DFT results

Within r²SCAN+rVV10, the 180° domain wall on (10-10) in wurtzite Al0.500Ga0.500N (the zigzag inversion boundary IDB*, one random arrangement of 216 sites) is found to have a lattice constant a (of a single domain) of 3.138 Å and a lattice constant c (of a single domain) of 5.083 Å.